| compound | case | method | remark | result |
|---|---|---|---|---|
| H$_{2}$/β-Si$_{3}$N$_{4}$(0001) with 6.0 OH and 6.0 NH per nm² | molecular adsorbate, areal density 0.67 nm⁻² | r²SCAN+rVV10 | the surface is metastable, as it has a lower form | E$_{def}$,surf 0.00 eV; adsorbate contribution to the deformation energy 0.00 eV; adsorbate-surface interaction energy E$_{int}$ at the adsorbed geometry -0.07 eV; adsorption energy contribution from nonlocal vdW correlation -0.04 eV; change in zero-point energy upon adsorption 0.06 eV; maximum harmonic frequency of the adsorbate 4387 1/cm |
| the gas-phase reaction Rh(cod)Cp → RhCp + cod | cod: 1,5-cyclooctadiene | a collision-limit estimate on ωB97M-V//PBE0-D3(BJ) with Lindemann falloff | not checked against measurements; unsure, as CCSD(T) disagrees; the products need a change of spin | log k upper limit (base 10, k in s⁻¹) at 300 °C and 100 Pa N$_{2}$ -9.9 |